DFT results

Compound, System, Functional, Remark, Hf 4f7/2 binding energy shift relative to the substrate peak [eV]
bare monoclinic HfO2(-111), "surface Hf atom (bonded to H and 6 O; 0.8 Å below the adsorbate-free surface's top heavy atom) beside reacted SiH4 (split into SiH3 (on O) and H (on Hf)), coverage 0.76 per nm²", PBEsol ΔSCF on r2SCAN+rVV10 geometries, "its lab check passed, but had no case like this; other products may be lower; less sure for a transition metal in a compound", -0.41